First-principles data

crystal  method  remark  log10(k_rev/s⁻¹) at 300 °C, per site at unit coverages
AlH3* → AlH2* + H* on Rh(111)  harmonic transition-state theory on rev-vdW-DF2  this method missed its lab check on barriers; a bond is so stretched that an adsorbate may be little more than its pieces  12.5